NaBiHf2O6 (C2/m), neutral O vacancy (2-fold site), 30-atom cell; DD-r2SCANH; computed maximum gap around the Fermi energy 3.135 eV; computed electronic gap between occupied and empty levels 3.135 eV
Ca$_3$AuIn$_3$Ge$_2$ (P$\bar{6}$2m, #189), (10$\bar{1}$0) surface plane, 19.0 Å film; PET-OMat-S (machine-learned potential); surface formation energy 0.73 J/m2